Calculated properties

Crystal & Space group & System & Theory & Result \\
\hline
HfZrNbTe6 & - & sheet & DFT (PBEsol) & work function 4.66 eV \\
rhombohedral BiSbSTe2 & R3m & freestanding sheet, 2L & PBE+D3(BJ) & calculated smallest direct gap 0.409 eV \\
gallium(III) antimonide & - & thin (110)-oriented layer, thickness of about 9 Å, with substitution of the outermost Sb by N & DFT-LDA & work function 5.01 eV \\
rhombohedral WSSe & R3m & - & r2SCAN meta-GGA & harmonic average of the effective mass of holes over crystal directions 0.668 mₑ \\